reaction V(N(CH3)2)4(g) + SiH4(g) → V(N(CH3)2)3(SiH3)(g) + HN(CH3)2(g) by ωB97X-D3(BJ) → entropy of activation at 298 K and 1 bar (doublet pathway, from separated reactants) -114.4 J/(mol K), ΔZPVE from the separated reactants to the doublet TS -0.8 kJ mol⁻¹
periodic (001) heterostructure of alternating SrTiO3 and SrHfO3 perovskite layers, alternating 3 and 1 cation planes, zero stress by DFT-PBEsol (remark: not checked against measurements) → total energy relative to the perovskite end members (0.75 SrTiO3 + 0.25 SrHfO3) 40.8 meV per formula unit
Al(C2H5)2Br adsorbed on Al-terminated D023-ZrAl3(110) by rev-vdW-DF2 (remark: some starts fell apart, so it may be short-lived) → change in zero-point energy upon adsorption -0.01 eV, sum of net atomic Bader charges over the adsorbate -1.15 e, adsorption-induced work function change at a coverage of one adsorbate per 1.47 nm² 0.02 eV, highest adsorbate normal-mode frequency (harmonic approximation) 2983 cm⁻¹
RhCl3(ads) on CH3-precovered Rh(111) with a CH3 areal density of 7.0 × 10^14 cm⁻², lateral cell area: 1.01 nm² by rev-vdW-DF2 (remark: this method missed its lab check on clean surfaces; an adsorbed state may be short-lived; it may split as it lands) → adsorption energy difference from the bare surface (positive if weaker) 1.30 eV
decomposition of adsorbed Mo(NH2)Cl5 to adsorbed MoCl5 and NH2 over the Mo/N-terminated (001) surface of β-Mo2N by harmonic transition-state theory on r2SCAN+rVV10//rev-vdW-DF2 (remark: the same calculation in rev-vdW-DF2 missed its lab check on barriers; may include the slab's own magnetism; the path may rise further; only an estimate, as no saddle converged; further bonds break past the saddle) → log10 of the forward rate constant in s⁻¹ at 200 °C 8.0, log10 of the forward rate constant in s⁻¹ at 300 °C 8.8, log10 of the forward rate constant in s⁻¹ at 400 °C 9.4, log10 of the reverse reaction rate per site in s⁻¹ at unit coverages and 300 °C -10.9
clean Au(111) single-crystal surface, ordered monolayer of the amine C8H19N (R-NH2 → RNH2*, R = octyl), 5.49 molecules per square nanometre, with 2 in the computational cell by rev-vdW-DF2 (remark: this kind of calculation missed its lab check; without the herringbone reconstruction; not every molecule is bonded to the surface) → monolayer thickness (top atom of the uncoated surface to top atom of the molecules, excluding H) 11.8 Å
MoI4 adsorbed on Mo(110) precovered with 14.3 Zn per nm², 1.12 nm² cell by optB88-vdW//rev-vdW-DF2 (remark: the same calculation in rev-vdW-DF2 missed its lab check on clean surfaces) → adsorption energy ΔE_ads (exothermic negative) -2.94 eV
inward diffusion of H at the Si/Ti-terminated C54-TiSi2(131) surface, axes a < b < c, 1.4 H atoms/nm², from its most stable site on the surface to that up to 2.15 Å deep, no tunneling by rev-vdW-DF2 + harmonic transition-state theory (remark: not checked against measurements) → decadic logarithm of the 200 °C rate coefficient in s⁻¹ 4.0, decadic logarithm of the 300 °C rate coefficient in s⁻¹ 5.6, decadic logarithm of the 400 °C rate coefficient in s⁻¹ 6.7
hydroxylated m-HfO2(-111) with 2.3 terminal and 2.3 bridging OH groups per nm², band of the O-H stretch of hydrogen-bonded OH bonded to Hf and In (one mode per cell) at the reacting site after the step O-H* + InMe3 → O-InMe2* + CH4, A_cell = 1.3 nm² by DFT-PBEsol (remark: not checked against measurements; another conformer than in r2SCAN+rVV10; noisy force constants; the product may have lower forms) → IR intensity per cell with the field normal to the surface 0.6 km/mol
aqueous cleavage of the Si-O bond of Si(OSiH3)(OH)2-OH (a cluster model of SiO2) by OH⁻, plus 3 explicit H2O, etchant conc. 1 M, proceeding associatively by PBE0-D3(BJ)/SMD//B3LYP-D4 (remark: this method missed its lab check) → activation free energy at 25 °C (largest rise from the reactants or any earlier minimum) 62.3 kJ mol⁻¹, common logarithm of the transition-state theory (TST) rate per bond per second in 1 molar etchant at 25 °C 1.9
a-In–Ga–Zn–O with cation ratio In:Ga:Zn = 5:1:3, O atom (bonded to 2 In and 2 Zn; 3.15 Å from the defect) at an O vacancy holding one H (charge -1; as H on metal; the missing O was bonded to 3 In and 1 Zn; nearest metals In at 2.0 Å, In at 2.0 Å, Zn at 2.3 Å, In at 2.5 Å and In at 3.7 Å) by DFT-r2SCAN (remark: such values missed their lab check; a learned potential made the glass; it may ionize in a larger cell; metals trap two of the electrons, and in HSE06 such forms are almost never as stable as charge +1; the sign means little, as η is near 1) → oxygen-17 quadrupolar coupling C_Q -2.49 MHz, quadrupole asymmetry parameter η 0.98
the reaction WO2Cl2* → WO2Cl* + Cl* on Si-terminated tetragonal WSi2(112) precovered with 7.2 H per nm², 1.24 nm² cell by harmonic transition-state theory on RPBE//rev-vdW-DF2 (remark: the saddle has no imaginary mode on a rigid slab; the layer rearranges into a higher form than its reference, and a lower one may exist; may be too fast, as any rise to the separated fragments isn't counted) → log10 γ (reaction probability per gas-phase collision with the surface, no blocking by the layer, 300 °C) -1.5
bare Si(100) slab with p(2×2) dimer buckling, surface Si atom (bonded to 3 Si, and to O of the adsorbate; 0.3 Å below the adsorbate-free surface's top heavy atom; one of 2 alike) beside reacted MoO2Cl2 (split into ClMoO2 (on Si) and Cl (on Si)), adsorbate coverage of 0.85 per nm² by PBEsol ΔSCF on r2SCAN+rVV10 geometries (remark: its lab check passed, but had no case like this; other products may be lower) → binding energy Eb of the silicon 2p3/2 level with respect to the vacuum level of the surface without adsorbates (calibrated to one measured line) 105.01 eV, Si 2p3/2 binding energy shift relative to the substrate peak 0.67 eV
Be-Sn co-doped wurtzite GaN with 25% Be and 25% Sn on the cation sites, stress-free, single Ga24Be12Sn12N48 special quasirandom structure, lowest-barrier path found without constraints for polarization reversal in 48 formula units by HSE06 on r2SCAN+rVV10 geometries → calculated electronic band gap (at the transition state) 1.6 eV
4H-SiC in P63mc, As on Si's site next to B on C's site, 4H polytype, charge +1, spin 1/2, on the quasi-cubic site of C and the quasi-cubic site of Si, about C1 symmetry, nucleus: Si with 3 C at 1.87 to 1.90 Å and 1 B at 2.00 Å, 2.0 Å from the atom with the most spin by DD-PBE0 on HSE06 geometries (remark: probably depends on the cell's size) → N↑ − N↓ in the atom's Voronoi cell 0.063 electrons
Ta (tantalum) in Im-3m, no. 229, random substitution of tantalum by magnesium, c = 12.0/100 per lattice site by DFT-PBEsol → shortest Mg–Mg distance 2.79 Å, shortest Mg–Ta distance 2.81 Å, shortest Ta–Ta distance 2.67 Å